DFT results

| Compound | Symmetry | Case | Method | Remark | Result |
|---|---|---|---|---|---|
| VNb$_{3}$ | P4/mmm | - | vdW-DF3-opt2 | - | density of states within about 0.2 eV of the Fermi level 1.678 states/eV per atom; mean Fermi velocity 4.065 10⁵ m/s |
| Mo6GaGe | Pm-3 | - | HSE06 hybrid DFT | - | density of states within about 0.4 eV of the Fermi level 0.403 states/eV per atom |
| MgPd3Ag2 | P-3m1 | - | HSE06 hybrid DFT | without LO-TO splitting | top optical phonon 236 cm-1 |
| Hf$_{2}$ZnN | P6$_{3}$/mmc | at 3 GPa | HSE06 hybrid DFT | without LO-TO splitting | top optical phonon 570 cm-1 |